First-principles data

* N dangling bond (backed by three Ga) with added H near the interface of Al2SiO5 on GaN(0001), N-face GaN(000-1)/Al2SiO5, interface no. 2, 1.2 Å on the GaN side: HISS (remark: one site in one model; a lower structure may be missing; not checked against measurements) binding energy of H relative to a free H atom (positive if bound), charge state 0 before and after binding 4.87 eV, H binding energy Eb (free-atom reference, EF at the GaN VBM, positive = bound) 4.87 eV, energy cost of removing the bound H as a free atom with EF at mid-gap of GaN 4.66 eV, BE w.r.t. free H atom (positive = bound, EF at GaN CB edge) 2.63 eV
* amorphous SiO2 of low density, one NH3 molecule, at one cell's lowest site, centred 2.32 Å from the nearest atom of the undisturbed glass, closest contact H to O 1.94 Å: r²SCAN on r²SCAN+rVV10 geometries (remark: not checked against measurements; the glass is a bond-switching model) insertion energy (from the gas phase, negative when bound) -0.48 eV
* gas-phase reaction Hf(OH)(OMe)3 → Hf(OMe)3 + OH: r²SCAN-D4//PBE0-D3(BJ) (remark: not checked against measurements) ΔH_diss(298 K) of the bond 520.1 kJ/mol
* one Rh atom on free-standing monolayer 1H-MoS2 with one S vacancy in the upper face, where it lands from below: r²SCAN+rVV10 QB(Rh) 0.30 e, Hirshfeld atomic spin moment, Rh 0.73 Bohr magnetons, total magnetic moment 1 Bohr magnetons, minimum Rh–S separation 2.24 Å, minimum Rh–Mo separation 2.70 Å
* the reaction Co(acac)3(g) + 2 SiH4(g) → CoSi2(s) + 6 C2H4(g) + 3 CO2(g) + 5/2 H2(g), acac: acetylacetonate: optB88-vdW//rev-vdW-DF2 (remark: this method missed its lab check, putting depositions too far uphill) ΔE_elec of reaction 2.73 eV, free energy of reaction, ΔGr, at 200 °C and a partial pressure of 1 bar for each gas -3.70 eV, free energy of reaction, ΔGr, at 300 °C and a partial pressure of 1 bar for each gas -4.94 eV, free energy of reaction, ΔGr, at 400 °C and a partial pressure of 1 bar for each gas -6.18 eV
* HF on the Ru(0001) surface covered by one monolayer of H occupying fcc threefold hollows, adsorbed as the whole molecule, 0.99 per square nanometre: r²SCAN+rVV10 minimum nonbonded H(ads)···Ru(surf) distance 2.98 Å, largest change in fluorine-hydrogen bond length on adsorption 0.007 Å
* isolated slab with 3 metal-atom layers built from bulk ferroelectric Pca21 ZrO2 in the (110) orientation, bulk polarization along c, pristine surfaces: r²SCAN+rVV10 (remark: not checked against measurements; the film left that phase as it relaxed, and what it became depends on the search) average Bader charge on the cations of cation plane 1, counting inwards from the surface (mean of the two sides) 2.59 e, average Bader charge on the cations of cation plane 2, counting inwards from the surface (mean of the two sides) 2.64 e
* the gas-phase dissociative ionization e⁻ + ZnBr → Zn⁺ + Br + 2 e⁻: r²SCAN-D4//ωB97X-D3(BJ) (remark: not checked against measurements) thermochemical threshold Eth(0 K) 11.31 eV
* AlN(10-10), with one F on each top Al and one H on each top N, after adsorbing 1.1 HF per nm², removal of one surface atom as AlF3(g), 0.93 nm² slab cell: r²SCAN+rVV10 (remark: not checked against measurements; an upper bound) ΔE_rem (minimum over sites found, any ligands supplied by the surface) 4.26 eV
* a-InGaZnO4 (cooling rate 270 K/ps), Zn atom (neighbours O at 1.92, 1.96 and 1.97 Å; H at 1.78 Å; nearest metal Ga at 2.97 Å; 1.78 Å from the defect) at an O vacancy holding one H (charge +1; as H on metal; the missing O was bonded to 2 In and 2 Zn; nearest metals Zn at 2.0 Å, Zn at 2.0 Å, In at 2.1 Å, Zn at 3.2 Å and Ga at 3.3 Å): HSE06 ΔSCF on r²SCAN geometries (remark: not checked against measurements; a learned potential made the glass; includes a lasting rearrangement of the glass; without the cell's charged background, about 0.2 eV higher per unit of positive charge) XPS chemical shift ΔEb of the Zn 2p level relative to its mean in the defect-free film -0.08 eV
* tetragonal (P42/nmc) ZrO2 with Sc on 6.25% of the cation sites and compensating vacancies on 1.56% of the O sites, clamped to the polar phase's (111) plane at +3% biaxial strain, in its own lowest orientation, one quasi-random Zr30Sc2O63 cell: r²SCAN+rVV10 (remark: not checked against measurements; the tetragonal cell is distorted, and is tetragonal only on average) shortest pseudocubic lattice parameter 5.127 Å, intermediate pseudocubic lattice parameter 5.144 Å, longest edge of the pseudocubic cell 5.251 Å
* gas-phase dissociative ionization e⁻ + SbMe → Sb⁺ + CH3 + 2 e⁻: PBE0-D3(BJ)//ωB97X-D3(BJ) (remark: not checked against measurements; an atom's spin-orbit lowering may be too small) thermochemical threshold Eth(0 K) 10.85 eV
* reaction SiCH3* → CH3* + Si* on Si-terminated tetragonal WSi2(112): harmonic transition-state theory on optB88-vdW//rev-vdW-DF2 (remark: the same calculation in rev-vdW-DF2 missed its lab check on barriers) log₁₀ of the forward rate constant kf (s⁻¹) at 200 °C 0.8, log₁₀ of the forward rate constant kf (s⁻¹) at 300 °C 2.9, log₁₀ of the forward rate constant kf (s⁻¹) at 400 °C 4.4, log10 of the reverse rate coefficient in s⁻¹ per surface site at 300 °C, for unit coverages of the reacting species -0.7
* Co + Ge system (two neutral atoms in free space), lowest state found, impact parameter b = 0, vs. Ecm: scalar-relativistic ωB97M-V (remark: not checked against measurements) closest-approach distance at 1000 eV 0.547 Å, closest-approach distance at 3000 eV 0.3864 Å
* Rb + Nb system (two neutral atoms in free space), lowest state found, referenced to the free atoms: scalar-relativistic Hartree-Fock (remark: not checked against measurements) two-body interaction energy at 1.3 Å separation 64.93 eV, two-body interaction energy at 1.4 Å separation 44.93 eV, two-body interaction energy at 1.5 Å separation 31.43 eV, two-body interaction energy at 1.6 Å separation 22.15 eV, two-body interaction energy at 1.8 Å separation 11.21 eV, two-body interaction energy at 2 Å separation 5.846 eV
* the reaction Mo(NH2)Cl3* → Mo(HCl)(NH)Cl2* on Mo/N-terminated β-Mo2N(001): harmonic transition-state theory on optB88-vdW//rev-vdW-DF2 (remark: the same calculation in rev-vdW-DF2 missed its lab check on barriers) log₁₀ of the forward rate constant kf (s⁻¹) at 200 °C -14.2, log₁₀ of the forward rate constant kf (s⁻¹) at 300 °C -9.2, log₁₀ of the forward rate constant kf (s⁻¹) at 400 °C -5.7, decadic logarithm of the backward rate coefficient in s⁻¹ at 300 °C 8.7
* aqueous conversion of [MoOF2(OH)(H2O)2] (distorted octahedral, doublet) to [MoOF2(OH)(H2O)] (trigonal bipyramidal, doublet), mass-balanced with liquid-phase water: r²SCAN-D4/SMD//B3LYP-D4 with no outer waters (remark: not checked against measurements; a structure keeps a stray imaginary mode) change in standard Gibbs free energy at 25 °C 2.5 kJ/mol
* splitting of BH2OC(CH3)(CHC(CH3)(O))* on Ir(211) into co-product adsorbates acetylacetonate (acac*) and BH2*, acac: acetylacetonate: RPBE//rev-vdW-DF2 (remark: a bond is so stretched that an adsorbate may be little more than its pieces; the barrier may be far too high, as the path may not begin at the reactant's lowest pose; the saddle is mainly another motion than the bond's breaking; further bonds break past the saddle) forward activation barrier from the adsorbed reactant 0.97 eV
* LuIrGe (No. 62), r²SCAN geometry, b < a < c setting: r²SCAN + Boltzmann transport with a constant mean free path (remark: this method missed its lab check; the mean Hall coefficient's sign depends on the scattering that is assumed; the bands' parts of the mean Hall coefficient nearly cancel, so unequal scattering could change even its sign) weak-field ordinary Hall coefficient at 295 K with the magnetic field along the a axis 7.24 ×10⁻¹⁰ m³/C, low-field ordinary Hall constant at 295 K for a field applied along the b direction (positive if hole-like) 2.50 ×10⁻¹⁰ m³/C, low-field ordinary Hall coeff. (295 K, B ∥ c, n-type negative) -12.5 ×10⁻¹⁰ m³/C, orientationally averaged weak-field ordinary Hall coefficient at 295 K -0.936 ×10⁻¹⁰ m³/C
* gaseous Rh(allyl)3⁻, rearranged, anion of: tris(allyl)rhodium: ωB97M-V//ωB97X-D3(BJ) ground-state multiplicity 2
* bixbyite indium(III) oxide (No. 206), In-site Mo, minimum-energy configuration at every charge state: hybrid DFT (HSE06) (remark: the supercell may bias an open shell's anisotropy; not checked against measurements) lowest diagonal component of the elastic dipole tensor in its principal axes, for charge state +1 and a Fermi level at the valence band edge (positive if it swells the crystal) -5.2 eV, intermediate principal value of the force dipole tensor (elastic dipole, positive for dilation of the crystal) in the +1 charge state, EF at the valence band top -4.5 eV, most positive principal value of the elastic dipole tensor for charge state +1, Fermi level pinned at the VBM (positive for an expansive defect) -3.7 eV
* an isolated pair of neutral V and Pb atoms, lowest electronic state found, head-on collision, by centre-of-mass energy: scalar-relativistic LDA (remark: not checked against measurements) closest-approach distance at 300 eV 0.890 Å, closest-approach distance at 1000 eV 0.653 Å, closest-approach distance at 3000 eV 0.4677 Å
* aqueous complexation reaction [RuF2(H2O)4]⁺ + F⁻ = [RuF3(H2O)3]⁰ + H2O: PBE0-D3(BJ)/SMD//B3LYP-D4 with 12 explicit outer waters (remark: the same calculation in ωB97M-V/SMD missed its lab check; the method's mean absolute error on like measurements is 2.2 log units) log10 K_assoc at T = 25 °C -1.8
* the gas-phase dissociative electron attachment e⁻ + BiF4 → BiF3 + F⁻: PBE0-D3(BJ)//ωB97X-D3(BJ) (remark: not checked against measurements) thermochemical threshold Eth(0 K) -2.17 eV
* formation of Al(CH3CH(CH2)CH3)2* and F* from Al(CH3CH(CH2)CH3)2F* on the Al3Ti(110) slab terminated by Al atoms: RPBE//rev-vdW-DF2 (remark: only an estimate, as no saddle converged) forward activation barrier from the adsorbed reactant 0.43 eV, transition-state energy referenced to the vapor-phase reactant 0.24 eV
* gas-phase dissociative ionization e⁻ + GeMe3(OtBu) → GeMe3⁺ + OtBu + 2 e⁻: PBE0-D3(BJ)//ωB97X-D3(BJ) (remark: not checked against measurements) thermochemical threshold Eth(0 K) 10.09 eV
* the reaction B2* → 2 B* on Si-terminated PtSi(011) (axes b < a < c): rev-vdW-DF2 (remark: this method missed its lab check; the saddle has no imaginary mode on a rigid slab; the barrier may be too low, as DFT didn't follow the whole path) forward activation barrier from the adsorbed reactant 1.31 eV
* CaPd2P2 (No. 139), r2SCAN-optimized geometry: DFT-PBEsol areal ballistic conductance for transport normal to the (001) plane 0.668 ×10¹⁵ S/m², areal ballistic conductance for transport normal to the (100) plane 0.488 ×10¹⁵ S/m², areal ballistic conductance for transport normal to the (110) plane 0.505 ×10¹⁵ S/m², areal ballistic conductance for transport normal to the (101) plane 0.536 ×10¹⁵ S/m², areal ballistic conductance for transport normal to the (111) plane 0.518 ×10¹⁵ S/m²
* CeF(OH)(H2O)5⁺ (aq), distorted capped trigonal prismatic, doublet: ωB97M-V/SMD//B3LYP-D4 with no outer waters Ce IAO atomic charge 1.46 e, IAO atomic charge of the fluorine ligand -0.61 e, IAO charge per coordinated H2O (avg.) 0.14 e, IAO partial charge of the OH ligand -0.55 e, partial charge on the most positive H atom from intrinsic atomic orbital analysis 0.428 e, Ce spin population 1.01
* splitting of surface-bound HCl into chlorine and hydrogen adatoms on the (111) face of rhodium precovered with 6.0 iodine atoms per square nanometer, slab cell with a surface area of 1.01 nm²: harmonic transition-state theory on optB88-vdW//rev-vdW-DF2 (remark: the same calculation in rev-vdW-DF2 missed its lab check on clean surfaces' barriers) log₁₀ of the forward rate constant kf (s⁻¹) at 200 °C 10.4, log₁₀ of the forward rate constant kf (s⁻¹) at 300 °C 10.6, log₁₀ of the forward rate constant kf (s⁻¹) at 400 °C 10.8, log10 of the reverse rate coefficient in s⁻¹ per surface site at 300 °C, for unit coverages of the reacting species 6.9
* gaseous CH3CH(CH3)NCHCH3, 10 Pa in 100 Pa of N2: unimolecular rate theory on CCSD(T)//PBE0-D3(BJ) (remark: the same calculation in ωB97M-V missed its lab check on main-group rates; faster routes may be missing) log10 of an upper bound on the total one-step unimolecular decomposition rate in s⁻¹ at 100 °C -23.5, log10 of an upper bound on the total one-step unimolecular decomposition rate in s⁻¹ at 200 °C -14.2, log10 of an upper bound on the total one-step unimolecular decomposition rate in s⁻¹ at 300 °C -8.2, log10 of an upper bound on the total one-step unimolecular decomposition rate in s⁻¹ at 400 °C -4.0, temperature at which the maximum estimate of the total one-step unimolecular dissociation rate reaches 0.01 s⁻¹ 460 °C
* gas-phase reaction Hf(MeCp)2Me(OMe) + HF → Hf(MeCp)MeF(OMe) + MeCpH: ωB97M(2)//PBE0-D3(BJ) (remark: not checked against measurements) 298 K reaction enthalpy -28.6 kJ/mol